Q: What does r2SCAN+rVV10 with HSE06 band edges give for Nb₃Pt (100) (Pm3̄n)/Sc₄C₃ (100) (I4̄3d) (remark: this method failed a lab check: a barrier's change between two metals on one substrate)?
A: The Schottky barrier height for electrons is 0.729 eV and the Schottky barrier height for holes is 0.240 eV.

Task: estimate the r2SCAN+rVV10 with HSE06 band edges result for Fe (110) (Im3̄m)/Al₂O₃ (0001) (R3̄c), fit 2 (remark: this method failed a lab check: a barrier's change between two metals on one substrate).
Answer: Schottky barrier height for electrons 4.41 eV and Schottky barrier height for holes 3.78 eV

Task: estimate the r2SCAN+rVV10 with HSE06 band edges result for AlB₂ (101̄2) (P6/mmm)/Sr₃P₄ (010) (Fdd2) (remark: this method failed a lab check: a barrier's change between two metals on one substrate).
Answer: Schottky barrier height for electrons 0.894 eV and Schottky barrier height for holes 0.607 eV

Task: estimate the r2SCAN+rVV10 with HSE06 band edges result for Fd-3m LuIr2(111) on R3m InSe(0001) (remark: this method failed a lab check: a barrier's change between two metals on one substrate).
Answer: Schottky barrier height for electrons 0.561 eV and Schottky barrier height for holes 0.562 eV

Q: What does r2SCAN+rVV10 with HSE06 band edges give for Ac (100) (Fm3̄m)/NaLuS₂ (101̄4) (R3̄m) (remark: this method failed a lab check: a barrier's change between two metals on one substrate)?
A: The Schottky barrier height for electrons is 0.423 eV and the Schottky barrier height for holes is 2.83 eV.

Q: What does r2SCAN+rVV10 with HSE06 band edges give for Ag (111) (Fm3̄m)/BaNb₂O₆ (010) (C222₁) (remark: this method failed a lab check: a barrier's change between two metals on one substrate)?
A: The Schottky barrier height for electrons is 0.424 eV and the Schottky barrier height for holes is 3.92 eV.

Task: estimate the r2SCAN+rVV10 with HSE06 band edges result for Nb(110) on Y2O3(110) (bixbyite structure).
Answer: Schottky barrier height for electrons 1.71 eV

Task: estimate the r2SCAN+rVV10 with HSE06 band edges result for La (0001) (P6₃/mmc)/La₂SiO₅ (101̄) (P2₁/c) (remark: this method failed a lab check: a barrier's change between two metals on one substrate).
Answer: Schottky barrier height for electrons 1.49 eV and Schottky barrier height for holes 4.75 eV

Q: What does r2SCAN+rVV10 with HSE06 band edges give for PtSb (101̄1) (P6₃/mmc)/ScPdSb (100) (F4̄3m) (remark: this method failed a lab check: a barrier's change between two metals on one substrate)?
A: The Schottky barrier height for electrons is 0.483 eV and the Schottky barrier height for holes is -0.0828 eV.

Task: estimate the r2SCAN+rVV10 with HSE06 band edges result for Fm-3m ZrN(100) on I4/mmm CaO2(001) (remark: this method failed a lab check: a barrier's change between two metals on one substrate).
Answer: Schottky barrier height for electrons 4.43 eV and Schottky barrier height for holes 0.676 eV

Q: What does r2SCAN+rVV10 with HSE06 band edges give for Pm-3m ZrRh3(100) on Fm-3m BaO(100), fit 2 (remark: this method failed a lab check: a barrier's change between two metals on one substrate)?
A: The Schottky barrier height for electrons is 0.935 eV and the Schottky barrier height for holes is 2.29 eV.

Task: estimate the r2SCAN+rVV10 with HSE06 band edges result for NbO (110) (Pm3̄m)/AgInS₂ (101) (I4̄2d) (remark: this method failed a lab check: a barrier's change between two metals on one substrate).
Answer: Schottky barrier height for electrons 0.366 eV and Schottky barrier height for holes 1.09 eV

Q: What does r2SCAN+rVV10 with HSE06 band edges give for Al (100) (Fm3̄m)/ScNiBi (100) (F4̄3m) (remark: this method failed a lab check: a barrier's change between two metals on one substrate)?
A: The Schottky barrier height for electrons is 0.209 eV and the Schottky barrier height for holes is -0.00471 eV.

Task: estimate the r2SCAN+rVV10 with HSE06 band edges result for W (110) on a HfO₂ (101) (tetragonal zirconia structure) substrate.
Answer: Schottky barrier height for electrons 2.11 eV

Task: estimate the r2SCAN+rVV10 with HSE06 band edges result for I4/mmm ZrH2(101) on I-42m Cu2CdSiTe4(103) (remark: this method failed a lab check: a barrier's change between two metals on one substrate).
Answer: Schottky barrier height for electrons 0.340 eV and Schottky barrier height for holes 0.800 eV

Q: What does r2SCAN+rVV10 with HSE06 band edges give for Ir (111) (Fm3̄m)/HfS₂ (0001) (P3̄m1) (remark: this method failed a lab check: a barrier's change between two metals on one substrate)?
A: The Schottky barrier height for electrons is 0.317 eV and the Schottky barrier height for holes is 1.53 eV.